LaY2ScO6 (space group R3), neutral Y-on-La antisite, 40-atom cell / DFT (PBE) / mean outward displacement of first-shell atoms from the defect site -0.097 angstrom / largest displacement of a host atom 0.158 angstrom
C11b NbSi$_2$, neutral antisite silicon on the niobium sublattice, 27-atom cell / DFT (PBEsol) / mean outward displacement of first-shell atoms from the defect site 0.071 angstrom / largest displacement of a host atom 0.094 angstrom
Sn$_2$S$_3$Se (space group P3m1), neutral vacant selenium site, under +1% of biaxial strain in the (0001) plane, 24-atom cell / PBE+D3(BJ) / mean outward displacement of first-shell atoms from the defect site 0.016 angstrom / largest displacement of a host atom 0.588 angstrom
Sb2S3 (space group R-3m), neutral Sb vacancy, under -0.5% of biaxial strain in the (0001) plane, 35-atom cell / PBE+D3(BJ) / mean outward displacement of first-shell atoms from the defect site 0.049 angstrom / largest displacement of a host atom 0.128 angstrom
Ge$_{11}$Si (space group P1), neutral vacant germanium site (site 5 of 11), 24-atom cell / DFT (PBE) / mean outward displacement of first-shell atoms from the defect site -0.115 angstrom / largest displacement of a host atom 0.425 angstrom
InGaAsSb (space group R3m), neutral vacant indium site, 28-atom cell / DFT (PBEsol) / mean outward displacement of first-shell atoms from the defect site -0.355 angstrom / largest displacement of a host atom 0.364 angstrom
TaWN$_2$ (tantalum tungsten nitride) (space group Pmm2), neutral vacant tungsten site, 32-atom cell / DFT (r2SCAN) / mean outward displacement of first-shell atoms from the defect site 0.067 angstrom / largest displacement of a host atom 0.082 angstrom
WSSe (space group P$\bar{6}$m2), neutral vacant tungsten site (next to 6 Se), 24-atom cell / PBE+D3(BJ) / mean outward displacement of first-shell atoms from the defect site -0.084 angstrom / largest displacement of a host atom 0.085 angstrom